formula, space group, method, result
Bi25 O38, P1, DFT-r2SCAN, calculated band gap with SOC 0.78 eV
Ca1 F6 Na1 V1, P4₂nm, DFT-HSE06, n-type DOS effective mass 23 mₑ; CB effective density of states at 300 K 2.8e+21 cm⁻³; hole eff. mass 38 mₑ; effective mass of holes m_h along the lowest-mass direction 25 mₑ; DOS effective mass m*_DOS (holes) 16 mₑ; effective density of states for holes at T = 300 K 1.6e+21 cm⁻³
Ac2 Ca1 Ir1 O6, P2₁/c, DFT-r2SCAN, magnetization 0.081 T
H2 S1 Tl2, C2/m, r²SCAN+rVV10, electric field gradient (EFG) V_zz at thallium nuclei -13.5 ×10²¹ V/m²; EFG asymmetry parameter η at the Tl site 0.02; electric field gradient (EFG) V_zz at hydrogen nuclei 3.22 ×10²¹ V/m²; EFG asymmetry parameter η at the H site 0.00; absolute value of eQV_zz/h at the hydrogen nucleus 0.223 MHz; position of the highest-frequency peak in the hydrogen NQR spectrum 0.167 MHz
Rh2CuAl3, P4/mmm, DFT-r2SCAN, hyperbolic bandwidth 0.00 eV; average imaginary part of the interband relative permittivity (800–2500 nm) 34
Ca2 Ga1 Te5 Y1, Cmc2₁, r²SCAN+rVV10 shifted to the HSE06 gap, "calculated optical absorption onset relative to E_g 0.05 eV; E_onset (direct absorption, α = 10/μm) 2.59 eV; optical absorption coefficient for vertical transitions at a wavelength of 589 nm 4.3 per μm; limiting efficiency of a 0.5-micrometre-thick solar cell based on the direct absorption spectrum 30.4 %"
Co1 O2, C2/m, DFT-HSE06, calculated VBM–CBM gap 2.2 eV
C₂H₆N₈O₃, P1̄, r²SCAN+rVV10, average C Bader charge 1.66 e; average H Bader charge 0.49 e; average O Bader charge -0.52 e; average N Bader charge -0.59 e